Calculated properties

r2SCAN+rVV10 run on Rb2NaGaAs2 in Ibam finished: electron effective mass = 0.16 m_e